[WC] BaMgO2 [Pnma] (remark: doubtful: it includes the strain energy of another functional's geometry): formation energy = -2.71 eV/atom